Calculated properties

Hf8AlGaGe2B4 [Imm2] by PET-OMat-S (machine-learned potential) => GH 70.64 GPa, E_VRH 175.6 GPa, highest zone-center phonon frequency of the computed cell 618.1 cm^-1, polycrystalline Poisson's ratio ν (Hill average) 0.243, speed of sound (longitudinal, polycrystalline) 4.521 km s⁻¹, polycrystalline transverse sound velocity 2.635 km s⁻¹